| Formula | Space group | Theory | Relative change in magnetic moment per unit volumetric strain, (dM/M)/(dV/V) | Inverse volume compressibility [GPa] |
|---|---|---|---|---|
| Pt2Rh3V3 | No. 47 | r2SCAN meta-GGA | 7.48 | 220 |
| C2PSnV4 | No. 187 | r2SCAN meta-GGA | 5.92 | 182 |
| CoFe4Pt3 | No. 139 | r2SCAN meta-GGA | 0.57 | 200 |
| Cr3MnZr2 | No. 12 | r2SCAN meta-GGA | 1.50 | 92.4 |
| AgCrMnS4 | No. 74 | r2SCAN meta-GGA | 0.80 | 83.8 |
| KMg4Mn6O15 | No. 229 | r2SCAN+U | 0.31 | 126 |
| CaMnO2 | Fd-3m | r2SCAN+U | 0.08 | 135 |
| BNiRu2Zr | No. 123 | r2SCAN meta-GGA | 1.20 | 232 |